Calculated properties

Formula & Space group & Method & Result \\
\hline
HfZn5 & Cmmm & DFT-r2SCAN & Im ε$_{inter}$ at ħω = 3 eV 16; Im ε$_{inter}$ at ħω = 5 eV 8.8 \\
Cl$_6$H$_8$N$_2$Tc & No. 225 & r2SCAN+rVV10 & E$_{form}$ -0.85 eV/atom \\
Pd7AgAs2 & I4/mmm & DFT-r2SCAN & minimum Pd–As interatomic distance 2.46 Å; minimum Pd–Ag interatomic distance 2.84 Å; smallest palladium–palladium separation d$_{min}$ 2.84 Å \\
AgCd$_2$IO$_6$ & No. 146 & DFT-r2SCAN & number of electrons in occupied 4d states per Ag atom 9.9; occupied Ag 4d band center relative to the valence band maximum -1.45 eV; number of electrons in occupied 4d states per Cd atom 9.9; occupied Cd 4d band center relative to the valence band maximum -7.07 eV; number of electrons in occupied 5p states per I atom 1.5; occupied I 5p band center relative to the valence band maximum -6.86 eV \\